HfNb4N5 (I4/m), substitutional C on the N site (next to 2 Hf and 4 Nb), 1 out of 20 / TM / density of states within about 0.4 eV of the Fermi energy 0.319 states/eV per atom
Na2H4AlO4Cl (P4/nmm), neutral Al vacancy defect, 48-atom supercell, referenced to the pure elements / r²SCAN (remark: doubtful: the cell isn't fully relaxed) / formation enthalpy 9.3 eV
YbPt3 (Pm-3m), (111) slab, slab thickness = 4.7 Å / PET-OMat-S (machine-learned potential) / surface formation energy 1.4 J m⁻²
La3In2Ga2 (C2/m) / HSE06 / density of states within about 0.2 eV of the Fermi energy 0.606 states/eV per atom
CsRbC2O2 (Cmcm) / revTPSS (remark: doubtful: it includes the strain energy of another functional's geometry) / formation energy per atom -0.8 eV atom⁻¹
V2AuS4 (Imm2), (110) slab, slab thickness = 15.3 Å / rMS-RPBEl / density of states within about 0.2 eV of the Fermi energy 0.314 states/eV per atom
YHfCoAs2 (P63mc) / PET-OMat-S+D3(BJ) (machine-learned potential) (remark: without LO-TO splitting) / ω_max(Γ) 272 1/cm
Mg8Ga (I4/mmm), (001) slab, slab thickness = 6.6 Å / HSE06 / density of states within about 0.2 eV of the Fermi energy 0.510 states/eV per atom
In2GaAlP4 (Pm), neutral P vacancy defect (site 3 of 8), 32-atom supercell, referenced to the pure elements / PBEsol+D3(BJ) (remark: doubtful: it includes the strain energy of another functional's geometry) / formation enthalpy 3.7 eV
AlZrTaO6 (P42nm), neutral interstitial O, 36-atom supercell, referenced to the pure elements / MACE-MPA-0 (machine-learned potential) / formation enthalpy 1.6 eV
WIrO4 (Cmmm), (010) slab, slab thickness = 13.4 Å / rev-vdW-DF2 / computed band gap E_g 0.0 eV
InGa3Al2AsSb5 (P1) / MACE-MPA-0 (machine-learned potential) / volume 30 Å³ per atom
ScIn3Ga2Al4N10 (C2) / HSE06 / formation energy per atom -0.8 eV atom⁻¹
Fr2HCl (R-3m), (11-20) surface, 14.2 Å film / HSEsol / ionization potential 4.1 eV
BaRhPt2Ga4 (R-3m) / MACE-MPA-0 (machine-learned potential) / formation energy per atom -0.7 eV atom⁻¹
lithium orthoniobate (I4/mmm), (100) slab, slab thickness = 8.2 Å / GGA-PBEsol / EA 3.4 eV
Ru2Cu3Pt5Al4 (Amm2) / HISS (remark: doubtful: it includes the strain energy of another functional's geometry) / ΔE_mix vs. I4mm RuCu4Al2 and I4mm RuPt4Al2 -169.9 meV/atom
Y5Ag2In (I4/mcm), substitutional Hg on the In site, 1 out of 4 / r²SCAN / cell length a 8.024 Å / lattice constant c 13.47 Å / average distance from the impurity site to the 10 nearest atoms 3.314 Å / change in average atomic volume -0.504 %
ScAlN2, (001)-oriented slab, approximately 8 Å thick, {100} in cubic notation / HSE12 / computed band gap E_g 2.3 eV
Pt3Pd7 (P-1), Ag substituting for Pd (site 1 of 4), 1 in 21 / HISS / density of states within about 0.4 eV of the Fermi energy 0.965 states/eV per atom
Ba3Rh2BiO9 (P-3m1) / PBEsol+DMFT / maximum long-time d-shell magnetic moment in the paramagnetic phase 0.697 Bohr magnetons / largest instantaneous d-shell magnetic moment 1.514 Bohr magnetons
RuPd5GeSi2 (Amm2), (110) slab, slab thickness = 3.5 Å / r²SCAN / surface formation energy 1.6 J m⁻²
Rb7Au5O2 (Immm), substitutional N on the O site, 1 out of 4 / r²SCAN / total spin moment per cell 1 Bohr magnetons / largest on-site spin moment 0.636 Bohr magnetons
LaInZnTeSe2 (Pm) / GGA-PBEsol / CBM effective mass 0.25 m_0